Computed values

At the DFT (LDA) level, CdNaRbO<sub>2</sub> (C2/c, No. 15) shows a hole conductivity effective mass (directional harmonic mean) of 1.028 mₑ.

According to hybrid DFT (HSE06), Rh<sub>2</sub>Cs<sub>2</sub>SeS<sub>3</sub> (Cm, No. 8) (remark: doubtful) has a hole conductivity effective mass (directional harmonic mean) of 0.963 mₑ.

According to MS1, InMnV<sub>6</sub> (Pm-3, No. 200) has a DOS within ~0.4 eV of E<sub>F</sub> of 0.959 states/eV per atom.

At the OFR2 level, a (0001) thin film of In<sub>3</sub>Pt<sub>2</sub> (roughly 11 Å in thickness, outermost In sites occupied by Ga) (remark: doubtful) shows a WF of 4.75 eV.

At the DFT (r2SCAN) level, Heusler Co<sub>2</sub>MnGe shows a DOS within ~0.4 eV of E<sub>F</sub> of 0.374 states/eV per atom, a degree of spin polarisation around E<sub>F</sub> of 58.29 % and a maximum local spin moment of 3.246 μ_B. Experimentally, it has an ordered moment of 3.61 μB (for Mn, spin moment, neutron scattering).

According to hybrid DFT (HSE06), a neutral Te interstitial in Zn4STe3 (Amm2) (32-atom cell) has a maximum host-atom displacement of 1.289 Å.

According to DFT-PBEsol, In2AlGaSe4 (P1) has an average distance between Ga and its 4 nearest neighbours of 2.432 Å.

According to r2SCAN+SOC, a neutral Sb vacancy in Rh4Sn3Sb (Pm) (32-atom cell) has a DOS within ~0.4 eV of E<sub>F</sub> of 0.442 states/eV per atom.

According to r2SCAN+D3(BJ)-ATM, O-site P (PO) (site 2 of 3) in WBa<sub>2</sub>O<sub>3</sub>F<sub>4</sub> (Cc, No. 9) (1 of 12 replaced) has a substitution energy of 6.58 eV.

According to AM05, Co-site Zr (ZrCo) in Sn<sub>2</sub>Co (I4/mcm, No. 140) (1 of 8 replaced) has a DOS within ~0.4 eV of E<sub>F</sub> of 0.624 states/eV per atom.

According to DFT (r2SCAN), Zr-site Mo (MoZr) (site 1 of 4) in TiZr<sub>4</sub>HfN<sub>6</sub> (P3m1, No. 156) (1 of 16 replaced) has a DOS within ~0.4 eV of E<sub>F</sub> of 0.343 states/eV per atom.

At the HISS level, a neutral Pt monovacancy (VPt) (site 1 of 5) in Pt<sub>8</sub>La<sub>2</sub>P (Cm, No. 8) (periodic cell with 33 atoms) shows a DOS within ~0.4 eV of E<sub>F</sub> of 0.330 states/eV per atom.

According to hybrid DFT (HSE06), the (11-20) surface of MgCd2HgTe4 (R3m) (11.5 Å film) has a γ<sub>surf</sub> of 0.24 J/m^2.

At the DFT-PBEsol level, a (11-20)-oriented MoZrTi<sub>2</sub>C<sub>4</sub> surface (R3m, No. 160) (7.8 Å thick film) shows a γ<sub>surf</sub> of 3.33 J/m^2.

At the DFT-PBEsol level, a neutral Mo monovacancy (v<sub>Mo</sub>) in Al<sub>3</sub>Mo<sub>2</sub>V<sub>2</sub> (R-3m, No. 166) (periodic cell with 28 atoms) shows a DOS within ~0.4 eV of E<sub>F</sub> of 0.642 states/eV per atom.

According to DFT (r2SCAN), Sr<sub>5</sub>Ba<sub>3</sub>S<sub>8</sub> (Amm2, No. 38) has an enthalpy of formation of -2.33 eV atom⁻¹.